Simulation summary

Formula & Space group & Case & Functional & Remark & Result \\
\hline
cubic ZnTe & F-43m, No. 216 & Na substituting for Zn at an intrinsic stacking fault (ISF) on (111), charge -1 & PBEsol on r2SCAN geometries & not checked against measurements & dopant segregation energy at the site closest to the fault plane, taken from the side of the polar fault with the lower dopant energy, negative values meaning segregation is favored -0.046 eV \\
wurtzite GaN & P63mc & interstitial Ti, charge +2, spin 1, about C3v symmetry, nucleus: Ga with 4 N at 1.94 to 1.97 Å, 4.08 Å from the atom with the most spin, mean of 3 alike & hybrid DFT (HSE06) & - & nuclear quadrupole coupling constant (NQCC) of gallium-69 13.3 MHz; electric field gradient asymmetry parameter 0.08; spin-up minus spin-down electron count in the atom's Voronoi cell 0.002 electrons; atomic s spin population ρ$_{s}$ (PAW sphere) -0.001 electrons; spin-up minus spin-down p occupation in the atom's PAW sphere -0.001 electrons; N$_{d}$↑ − N$_{d}$↓ in the atom's PAW sphere 0.002 electrons \\
cubic Mo$_{3}$Si & Pm-3n, No. 223 & random vacancies on the Mo sublattice, 6.2 per 100 lattice sites, or 8% of the Mo sites, atoms at rest, averaged over directions & LDA + Kubo-Greenwood on PBEsol geometries & not checked against measurements & residual resistivity ρ$_{0}$ 103 micro-ohm cm; residual resistivity per unit defect concentration 16 μΩ cm per % of sites \\
OH-terminated α-cristobalite SiO$_{2}$(101) (4.9 single silanols/nm²) & - & etch step (*NH)(*O)2SiF + CH3F(g) → (*O)2SiF2···*NH(CH3) (CH3F adding across the Si-N back bond; NH in place of one of the site's O neighbours), 1.63 nm² cell & ωB97M-V//r2SCAN+rVV10 with a CCSD(T) cluster correction & r2SCAN+rVV10 missed its lab check on barriers & ΔE‡ relative to the adsorbed state 2.82 eV; energy of the TS referenced to the separated reactants 2.49 eV; transition-state energy relative to the final state, E$_{TS}$ − E$_{FS}$ 3.01 eV \\